First-principles data

Within SCAN, cubic perovskite FeBaO₃ (+2.4% axial strain in the [111] direction) is found to have a density of states N(E) averaged over approximately EF ± 0.2 eV of 0.136 states/eV per atom, a spin polarization near the Fermi level of 67.34 % and a maximum local spin moment of 3.466 Bohr magnetons.
Within LDA, orthorhombic RhNb (Cmmm, no. 65) is found to have a density of states N(E) averaged over approximately EF ± 0.2 eV of 0.928 states/eV per atom and an average vF of 3.882 10⁵ m/s.
Within SCAN+rVV10, BaPbTaNbO6 (F-43m) is found to have a density of states N(E) averaged over approximately EF ± 0.2 eV of 0.325 states/eV per atom.
Within vdW-DF2, trigonal In₂CuCoNi₂ (P3m1, no. 156) is found to have a density of states N(E) averaged over approximately EF ± 0.2 eV of 0.626 states/eV per atom, a spin polarization near the Fermi level of -3.50 % and a maximum local spin moment of 0.506 Bohr magnetons.
tetragonal AlCuAg₂ (P4/mmm, no. 123) (fixed Ni₂CuAl cell) was studied in r2SCAN, where its density of states N(E) averaged over approximately EF ± 0.2 eV equals 0.231 states/eV per atom, its average vF equals 12.36 10⁵ m/s, its arithmetic mean of the Voigt and Reuss shear moduli equals 97.58 GPa, its modulus of elasticity (Hill average) equals 273.2 GPa, its elastic stiffness coefficient c11 equals 568.0 GPa and its elastic stiffness coefficient c12 equals 371.6 GPa.
Within r2SCAN, Pd2GeSi (P21) is found to have a density of states N(E) averaged over approximately EF ± 0.2 eV of 0.268 states/eV per atom.
Within PBEsol, Co2RuNi2Al5 (P4mm) (-4.5% uniaxial strain along [001], other dimensions held) is found to have a density of states N(E) averaged over approximately EF ± 0.2 eV of 0.414 states/eV per atom, a spin polarization near the Fermi level of -0.33 %, a maximum local spin moment of 0.260 Bohr magnetons and a uniaxial normal stress (compression negative) of -17.95 GPa.
tetragonal Ga₂AgPd (P4/mmm, no. 123) was studied in WC, where its density of states N(E) averaged over approximately EF ± 0.2 eV equals 0.303 states/eV per atom.
hexagonal SnGaTi₄ (P6̄m2, no. 187) was studied in SCAN, where its density of states N(E) averaged over approximately EF ± 0.2 eV equals 0.934 states/eV per atom.
monoclinic Al₃Ir₇ (C2/m, no. 12) was studied in MS-PBEl, where its density of states N(E) averaged over approximately EF ± 0.2 eV equals 0.514 states/eV per atom.
TaIr2In (P4/mmm) was studied in PBEsol, where its density of states N(E) averaged over approximately EF ± 0.2 eV equals 0.766 states/eV per atom and its average vF equals 3.912 10⁵ m/s.
Within HSE03, tetragonal RuV₅Ge₂ (P4̄m2, no. 115) (-0.8% axial strain in the [100] direction) is found to have a density of states N(E) averaged over approximately EF ± 0.2 eV of 0.417 states/eV per atom, a strain-induced change in total energy of 0.902 meV atom⁻¹ and a uniaxial normal stress (compression negative) of -2.814 GPa.
Within PBEsol, Pb2GeZnTe4 (Cmmm) is found to have a density of states N(E) averaged over approximately EF ± 0.2 eV of 0.211 states/eV per atom.
Within PBEsol, tetragonal W₂N (P4₂/mnm, no. 136) (fixed Ti₂N cell) is found to have a density of states N(E) averaged over approximately EF ± 0.2 eV of 0.568 states/eV per atom.
Ba2NiAl (R3m) was studied in HSE06, where its density of states N(E) averaged over approximately EF ± 0.2 eV equals 0.941 states/eV per atom and its average vF equals 3.202 10⁵ m/s.
Within r2SCAN, tetragonal AuNi₂Hf₂ (P4/mbm, no. 127) ((100)-plane biaxial strain: -3%, cell clamped out of plane) is found to have a density of states N(E) averaged over approximately EF ± 0.2 eV of 0.447 states/eV per atom and an avg. in-plane stress (+ = tension) of -13.94 GPa.
Within PBEsol, tetragonal Zn₄FeZr₅ (P4/mmm, no. 123) is found to have a density of states N(E) averaged over approximately EF ± 0.2 eV of 0.499 states/eV per atom, a spin polarization near the Fermi level of 10.67 %, a maximum local spin moment of 0.972 Bohr magnetons, a magnetocrystalline anisotropy energy (MAE, easy axis positive) of 0.002 meV atom⁻¹, an E_MCA/V (easy axis positive) of 0.022 MJ/m³ and an orbital moment of the most magnetic element of 0.027 Bohr magnetons.
Within LDA, Ti3Sn (Pm-3m) (-2.4% biaxial strain in the (110) plane) is found to have a density of states N(E) averaged over approximately EF ± 0.2 eV of 1.429 states/eV per atom, a strain-induced change in total energy of 14.98 meV atom⁻¹ and an avg. in-plane stress (+ = tension) of -5.966 GPa.
orthorhombic RuLaSi₂ (Cmcm, no. 63) was studied in vdW-DF2, where its density of states N(E) averaged over approximately EF ± 0.2 eV equals 0.717 states/eV per atom.
rhombohedral RhCoCl₆ (R3̄, no. 148) was studied in PBEsol, where its density of states N(E) averaged over approximately EF ± 0.2 eV equals 0.916 states/eV per atom, its spin polarization near the Fermi level equals -48.73 % and its maximum local spin moment equals 2.450 Bohr magnetons.
Within HSE06, Co3Pt2Si5 (P4/mmm) is found to have a density of states N(E) averaged over approximately EF ± 0.2 eV of 0.321 states/eV per atom.
hexagonal ZnSrSi (P6̄m2, no. 187) was studied in PBEsol, where its density of states N(E) averaged over approximately EF ± 0.2 eV equals 0.379 states/eV per atom, its average vF equals 4.194 10⁵ m/s, its arithmetic mean of the Voigt and Reuss shear moduli equals 39.94 GPa, its modulus of elasticity (Hill average) equals 96.57 GPa, its elastic stiffness coefficient c11 equals 131.2 GPa and its elastic stiffness coefficient c12 equals 35.12 GPa.
Within r2SCAN, orthorhombic MgGaZn₂ (Pmma, no. 51) (-1% axial strain in the [001] direction) is found to have a density of states N(E) averaged over approximately EF ± 0.2 eV of 0.291 states/eV per atom, a strain-induced change in total energy of 0.535 meV atom⁻¹ and a uniaxial normal stress (compression negative) of -0.803 GPa.
RhNi4 (I4/mmm) (-2% biaxial strain in the (001) plane) was studied in PBEsol, where its density of states N(E) averaged over approximately EF ± 0.2 eV equals 1.579 states/eV per atom, its spin polarization near the Fermi level equals -53.44 %, its maximum local spin moment equals 0.658 Bohr magnetons, its orbital moment of the most magnetic element equals 0.047 Bohr magnetons, its strain-induced change in total energy equals 8.793 meV atom⁻¹ and its avg. in-plane stress (+ = tension) equals -6.515 GPa.
monoclinic PtNb (P2/m, no. 10) ([001], [010] shear strain component = +1.12%) was studied in mBEEF, where its density of states N(E) averaged over approximately EF ± 0.2 eV equals 0.500 states/eV per atom, its strain-induced change in total energy equals 0.618 meV atom⁻¹ and its shearing stress equals 1.114 GPa.
V6Zn2N (P4/mmm) (on the lattice of Ni6Zn2N) was studied in optB86b-vdW, where its density of states N(E) averaged over approximately EF ± 0.2 eV equals 0.764 states/eV per atom.
tetragonal SnSr₆SiO₂ (P4/mmm, no. 123) (fixed Ca₆SnSiO₂ cell) was studied in PBEsol, where its density of states N(E) averaged over approximately EF ± 0.2 eV equals 0.051 states/eV per atom, its arithmetic mean of the Voigt and Reuss shear moduli equals 62.54 GPa, its modulus of elasticity (Hill average) equals 158.3 GPa, its elastic stiffness coefficient c11 equals 193.1 GPa, its elastic stiffness coefficient c12 equals 85.60 GPa and its elastic stiffness coefficient c13 equals 58.89 GPa.
Within r2SCAN, tetragonal Pd₈Hf (I4/mmm, no. 139) (+1% axial strain in the [001] direction) is found to have a density of states N(E) averaged over approximately EF ± 0.2 eV of 0.888 states/eV per atom, a strain-induced change in total energy of 0.536 meV atom⁻¹ and a uniaxial normal stress (compression negative) of 0.899 GPa.
trigonal ZnSbAs (P3m1, no. 156) was studied in LDA, where its density of states N(E) averaged over approximately EF ± 0.2 eV equals 0.378 states/eV per atom.
Within PBEsol, tetragonal Pb₃NiEu (I4mm, no. 107) (remark: doubtful: the average over energy may be far from the value at the Fermi level itself, and can even change the other way) is found to have a density of states N(E) averaged over approximately EF ± 0.2 eV of 0.704 states/eV per atom and a spin polarization near the Fermi level of 44.53 %.
Within SOGGA, monoclinic Y₂Co₂CPb₂ (C2/m, no. 12) is found to have a density of states N(E) averaged over approximately EF ± 0.2 eV of 0.678 states/eV per atom.
Within BLYP, orthorhombic Rh₅RuMoTa (Pmm2, no. 25) is found to have a density of states N(E) averaged over approximately EF ± 0.2 eV of 0.587 states/eV per atom.